| Compound | System | Method | Remark | ¹⁷O quadrupolar coupling constant C_Q [MHz] | Electric field gradient asymmetry parameter |
|---|---|---|---|---|---|
| InGaZnO4 in the amorphous state | O atom (bonded to 2 In and 1 Ga; 3.83 Å from the defect) at interstitial H (charge -1; as H on metal; nearest metals Zn at 1.7 Å, Ga at 1.7 Å, Ga at 3.1 Å, In at 3.4 Å and In at 3.4 Å) | r²SCAN | such values missed their lab check; a learned potential made the glass; usually not the lowest form at this charge; includes a lasting rearrangement of the glass | 5.19 | 0.30 |